First-principles data

We ran HSE06 hybrid DFT on AlGa3Ni3Pd (R3) and found that its density of electronic states g(E) within roughly 0.4 eV on either side of the Fermi level is 0.261 states/eV per atom. When a Pt dopant on a Cu site (Pt_Cu) in CuBi2O4 (P4/ncc) (1 in 4) is calculated with r2SCAN meta-GGA (remark: not the ground state), the theoretical maximum gap around the Fermi energy is 0.591 eV and the theoretical HOMO-LUMO energy gap ΔE_HL is 0.591 eV. In experiments on undoped CuBi2O4 (P4/ncc), the band gap is 1.7 eV.